Calculated properties

BiNO₄ (space group Aem2) by LDA (remark: doubtful: it includes the strain energy of another functional's geometry) => ΔH_f -0.91 eV atom⁻¹